DFT results

Within DFT (r2SCAN), orthorhombic rubidium scandium hafnium oxide (RbScHf2O6) (Amm2) (at 7.5 GPa) is found to have a hole effective mass mh* harmonically averaged over directions of 1.714 m_0. Within GLLB-SC, trigonal Cd6 S5 Se1 (P3m1) (+1.6% biaxial strain in the (10-10) plane) is found to have a hole effective mass mh* harmonically averaged over directions of 0.475 m_0.